Simulation summary

Within rVV10, MnCoCl2Br2 [C2/m] (remark: not the ground state) is found to have a mean distance d_avg of the 6 nearest atoms from the Co site of 2.535 angstrom.

Within DFT-PBEsol, CoBi2FeO6 [C2/m] is found to have a mean distance d_avg of the 6 nearest atoms from the Co site of 1.906 angstrom.